Computed values

[PBEsol] In4GaAs2Sb3 (space group Imm2, orthorhombic), (100) surface, 4.4-Å-thick slab: surface energy = 0.39 J/m2